{"compound": "LiGe2N3", "space_group": "Cmc2_1", "method": "PBEsol-1/2", "difference between the minimum direct gap and the fundamental gap in PBEsol-1/2 [eV]": 0.02}